First-principles data

## amorphous SiO2 surface bearing 4.1 OH groups per nm², reaction O-H* + HfCl4 → O-HfCl3* + HCl at a full inhibitor layer of pivalic acid (bound by tBuCOOH + OH* → C5H9O2* + H2O; 2.8 per nm²), simulation cell cross-section 1.45 nm²
optB88-vdW//r²SCAN+rVV10 results
remark: not checked against measurements; one patch of a glass that a learned potential made; the slab has a lower form
TS energy relative to separated reactants: -0.60 eV
transition-state energy relative to the adsorbed state: 0.57 eV
shift of the transition-state energy by the inhibitor, inhibited less uninhibited surface, each at its best site: 0.09 eV
reaction energy with the products still adsorbed, referenced to the separated reactants: -0.75 eV
ΔE, separated reactants → separated products: -0.81 eV